Simulation summary

## amorphous In-Ga-Zn oxide (In:Ga:Zn = 1:3:6), Zn atom (bonded to 4 O; 3.42 Å from the defect) at an O vacancy holding one H (charge -1; as H on metal; the missing O was bonded to 2 Ga and 2 Zn; nearest metals Ga at 1.3 Å, Zn at 1.8 Å, Zn at 2.0 Å, Zn at 3.1 Å and Ga at 3.6 Å)
LAK on r²SCAN geometries results
remark: such values missed their lab check; a learned potential made the glass; metals trap two of the electrons, and in HSE06 such forms are almost never as stable as charge +1; includes a lasting rearrangement of the glass
electric quadrupole interaction constant C_Q(⁶⁷Zn): 26.3 MHz

## metal–ferroelectric–metal stack (P4mm PbTiO3 (001) film, CoAl (001) electrodes with Co termination, short-circuited), 17 cation planes thick, ending in TiO2, CsCl-type CoAl strained to fit the film, abrupt single-domain model, at the interface that the polarization points toward
r²SCAN+rVV10 results
remark: not checked against measurements
areal density of contacts between titanium in the film and aluminum in the electrode: 6.6 per nm²
minimum distance between Ti in the film and Al in the electrode: 3.06 Å
average Ti(film)–Al(electrode) bond length: 3.06 Å

## gaseous WF4Cl⁺, singlet, cation of: chlorotetrafluorotungsten
ωB97X-D3(BJ) results
q_Hirshfeld(W): 1.12 e
per-atom F Hirshfeld charge: -0.08 e
q_Hirshfeld(Cl): 0.21 e

## Al adatom defect on a suspended 1T-HfS2 monolayer
r²SCAN+rVV10 with spin–orbit coupling results
remark: a shallow level, mostly set by the cell's size; depends on the cell's size; such values missed their lab check
charge-state transition level (1+/0) referenced to the VBM: 1.32 eV
charge-state transition level (1+/0) under the CBM: 0.24 eV
Fermi-level position of the +1/0 charge-state transition, with the vacuum level as zero: -5.32 eV

## Si3Ge (P-4m2) with N on 12.5% of the Ge sites (1.5×10²¹ cm⁻³), ordered alloy, periodic array of neutral dopants, at the undoped r2SCAN lattice, site symmetry m, no spin-orbit coupling
LAK on r²SCAN geometries results
remark: not checked against measurements; another form is close in energy, and other methods may prefer it; other states lie between the host-like edges
calculated doped-supercell band gap (filled to empty bands, sampled k-points): 0.499 eV

## diamond cubic elemental silicon, substitutional Mn, charge -2, spin 5/2, about Td symmetry, nucleus: Si with 4 Si at 2.34 to 2.36 Å, 5.96 Å from the atom with the most spin, mean of 12 alike
PBEsol on HSE06 geometries results
remark: the isotropic part lacks core polarization
²⁹Si isotropic hyperfine coupling constant: -6.40 MHz
axial component b of the ²⁹Si hyperfine tensor (A∥ = a + 2b): -0.23 MHz

## OH/H2O-terminated GaN(0001) (3:1, one ligand on every top Ga) after HF adsorption at 3.8 nm⁻², periodic surface cell, 1.05 nm² in area
r²SCAN+rVV10 results
remark: a rebuilt layer, which a real surface needn't reach; from a provisional projection; the polar slab has an unscreened field; the starting surface has a lower form
mean ICOHP of the intact N–Ga back bonds before modification, for surface N bonded to 1 H of the added atoms: -5.71 eV
avg. ICOHP (N–Ga back bonds, intact), after modification, surface N bound to 1 added H: -5.68 eV

## Rh(C2H4)2(acac)/H2O thermal ALD process for Rh on Rh(111), doses: 10 Pa for 2 s then 100 Pa for 10 s, with 5 s purges, acac: acetylacetonate
a mean-field microkinetic model on rev-vdW-DF2 (worse than guessing on published processes) results
remark: this model missed its lab check; the model has no sink for the precursor's carbon, so any that stays limits growth; rests on which adsorbates are assumed to crowd each other; the precursor may go on decomposing, so the real window may end far lower; the film may be impure
lower limit of the ALD temperature window (scanned from 50 to 400 °C): 275 °C